AlIr (No. 221), no deviation from stoichiometry | PBEsol + transition-state theory with r2SCAN vibrations (remark: the same calculation in r2SCAN missed its lab check on diffusion in compounds; pairs of vacancies form at almost no cost in this crystal; a lower path may exist) | Ea of the net-transport (non-tracer) diffusivity of Al at 300 °C 2.55 eV | log10 D_Al (cm²/s) at 100 °C, net transport, not tracer -37.3 | log10 D_Al (cm²/s) at 300 °C, net transport, not tracer -25.2 | log10 D_Al (cm²/s) at 400 °C, net transport, not tracer -21.9 | pre-exponential factor of the net-transport (not tracer) diffusion coefficient of Al 0.002 cm²/s